Calculated properties

Q: What does HSE give for InScZn2K2Cl12 (C2)?
A: The calculated E_gap is 5.37 eV.